Q: What does r2SCAN give for a neutral V_Ga center in monoclinic ordered In0.25Ga0.75N in Cm (lattice site 2a (0.25 0 0.58), μ_Ga at the Ga-rich limit)?
A: The formation energy is 6.5 eV.